DFT results

Formula  Symmetry  Case  Method  Remark  Electron effective mass [m_e]
In$_3$Ga$_3$AsP$_5$  Cm, No. 8  -  DFT (PBEsol)  -  0.06
Al$_5$InP$_6$  Cm, No. 8  -  DFT (PBE)  doubtful  0.33
Cs2SnI3Cl3  Fmm2  -  DFT (PBE)  -  0.42
tin monoxide  Pmn2$_1$, No. 31  two-dimensional crystal, 3-layer slab  DFT-LDA  doubtful: this method may have relaxed the cell to another structure than the given one  0.25
WMoTe4  C2/m  -  DFT-LDA  doubtful  0.47
CsRbSe$_3$  Cmc2$_1$, No. 36  -  DFT (PBEsol)  -  0.45
ordered CuIn$_{0.5}$Al$_{0.5}$O$_2$  R-3m, No. 166  -  DFT (PBEsol)  -  0.53
HfGe3Si4O16  P1  -  DFT (PBE)  -  0.67
SrPbF$_4$  R-3m, No. 166  -  RPBE+D3  -  0.62
ordered Cd$_{0.25}$Hg$_{0.75}$I$_{0.5}$Br$_{1.5}$  Pmm2, No. 25  -  PBE+D3(BJ)  -  0.23
lithium chromate  Cmcm, No. 63  -  DFT (PBEsol)  doubtful  2.13
Pb$_2$ZrSnO$_6$  P4mm, No. 99  -  RPBE  -  0.43
Ge$_2$Bi$_2$S$_2$Te$_3$  Cm, No. 8  -  GLLB-SC  -  0.21
ordered Hg$_{0.4}$Zn$_{0.6}$S$_{0.8}$Se$_{0.2}$  Imm2, No. 44  -  DFT (PBEsol)  -  0.07
WSTe  P-3m1, No. 164  two-dimensional crystal, thickness 1 layer  PBE+D3(BJ)  -  0.62
BiSbAsPO$_8$  Pm, No. 6  -  r2SCAN+D4  -  0.85